ScGe2SbTe5 (space group P3m1, #156), ε_biax = +2% in the (0001) plane by rev-vdW-DF2 -> perpendicular strain ε⊥ along the (0001) normal -1.644 %
MoTaTe4 (space group P-6m2), -2% biaxial strain in the (0001) plane by rev-vdW-DF2 -> perpendicular strain ε⊥ along the (0001) normal 1.238 %
ordered Sn0.25Si0.25Ge0.5 (space group P31m, #157), ε_biax = -3% in the (0001) plane by DFT (PBEsol) -> perpendicular strain ε⊥ along the (0001) normal 1.326 %
MnZnO2 (space group P3m1, #156), ε_biax = +3% in the (0001) plane by DFT (PBEsol) -> perpendicular strain ε⊥ along the (0001) normal -3.782 %
ZrPtSe4 (space group P-3m1, #164), ε_biax = +0.8% in the (0001) plane by PBE+D3(BJ) -> perpendicular strain ε⊥ along the (0001) normal -0.566 %
Be2Hf2AlSb (space group P-6m2, #187), ε_biax = +1.6% in the (0001) plane by DFT-LDA -> perpendicular strain ε⊥ along the (0001) normal -1.540 %
ordered MoS1.75Se0.25 (space group P3m1, #156), ε_biax = -0.5% in the (0001) plane by PBE+D3(BJ) -> perpendicular strain ε⊥ along the (0001) normal 0.177 %
ordered Hf0.25Zr0.25Ti0.5Se2 (space group P3m1, #156), ε_biax = +1% in the (0001) plane by r²SCAN+D3(BJ) -> perpendicular strain ε⊥ along the (0001) normal -0.522 %
Nb2CAs MAX phase, ε_biax = +1.2% in the (0001) plane by r2SCAN meta-GGA -> perpendicular strain ε⊥ along the (0001) normal -0.941 %
ordered In0.2Ga0.8As0.4Sb0.6 (space group R3m, #160), ε_biax = +3% in the (0001) plane by DFT (PBEsol) -> perpendicular strain ε⊥ along the (0001) normal -1.477 %
Mg2LaTaO6 (space group R-3, #148), ε_biax = -2% in the (0001) plane by DFT (PBEsol) -> perpendicular strain ε⊥ along the (0001) normal 1.479 %
rhombohedral BiFeO3 (space group R3c), -1.2% biaxial strain in the (0001) plane by DFT (PBEsol) -> perpendicular strain ε⊥ along the (0001) normal 1.107 %
ordered Zr0.8Ti0.2N (space group R-3m, #166), ε_biax = +0.5% in the (0001) plane by DFT (PBEsol) -> perpendicular strain ε⊥ along the (0001) normal -0.395 %
tetradymite-type Sb2SeTe2 (space group R-3m, #166), ε_biax = +0.75% in the (0001) plane by PBE+D3(BJ) -> perpendicular strain ε⊥ along the (0001) normal -0.850 %
TaMo3S8 (space group P-6m2, #187), ε_biax = +4.5% in the (0001) plane by PBE+D3(BJ) -> perpendicular strain ε⊥ along the (0001) normal -1.234 %
SnReSSe3 (space group P3m1, #156), ε_biax = -1% in the (0001) plane by PBE+D3(BJ) -> perpendicular strain ε⊥ along the (0001) normal 1.156 %
ordered AlSe0.5S0.5 (space group P-6m2, #187), ε_biax = -1.5% in the (0001) plane by PBE+D3(BJ) -> perpendicular strain ε⊥ along the (0001) normal 0.739 %
ordered W0.5Mo0.5SSe (space group P3m1, #156), ε_biax = -4.5% in the (0001) plane by PBE+D3(BJ) -> perpendicular strain ε⊥ along the (0001) normal 1.712 %
ordered ZnS0.5Se0.5 (space group P3m1, #156), ε_biax = +0.75% in the (0001) plane by DFT-LDA -> perpendicular strain ε⊥ along the (0001) normal -0.464 %
ordered Ga0.5Al0.5Sb (space group R3m, #160), ε_biax = -2% in the (0001) plane by DFT-LDA -> perpendicular strain ε⊥ along the (0001) normal 1.130 %
ZrSiC2 (space group P6_3mc, #186), ε_biax = +1% in the (0001) plane by DFT (PBEsol) -> perpendicular strain ε⊥ along the (0001) normal -0.540 %
Ti2Nb3N5 (space group P-6m2), -0.8% biaxial strain in the (0001) plane by DFT-LDA -> perpendicular strain ε⊥ along the (0001) normal 0.272 %
ordered SnSe0.2Te0.8 (space group R-3m, #166), ε_biax = +1% in the (0001) plane by DFT (PBEsol) -> perpendicular strain ε⊥ along the (0001) normal -1.033 %
NiBrI (space group R3m, #160), ε_biax = -2% in the (0001) plane by rev-vdW-DF2 -> perpendicular strain ε⊥ along the (0001) normal 1.374 %